Calculated properties

Calculations on monoclinic Ge3Se4 (C2/m, monoclinic) with r2SCAN+rVV10 yield an elongation of the equilibrium shape of 1.08, a flatness of the equilibrium shape of 1.17, a share of the equilibrium shape on its main form of face of 26 %, a mean surface energy of the equilibrium shape of 0.30 J/m², a formation energy of a 5 nm particle of -0.105 eV per atom and a sphericity of the equilibrium shape of 0.91.
Calculations on monoclinic LiMnI3 (lithium manganese iodide) (C2/m, monoclinic) with r2SCAN+rVV10 yield an elongation of the equilibrium shape of 1.99, a flatness of the equilibrium shape of 1.36, a share of the equilibrium shape on its main form of face of 40 %, a mean surface energy of the equilibrium shape of 0.16 J/m², a formation energy of a 5 nm particle of -0.931 eV per atom and a sphericity of the equilibrium shape of 0.82.